| Crystal | Symmetry | Functional | Theoretical density [g/cm³] | Average nearest-neighbor distance [angstrom] | Lattice parameter along the a axis [angstrom] | Lattice parameter c [angstrom] | Cd-site bond length averaged over the 6 nearest neighbours [angstrom] |
|---|---|---|---|---|---|---|---|
| CdSnSTe | R3m | r2SCAN | 6.192 | 2.925 | 4.224 | 40.68 | 2.970 |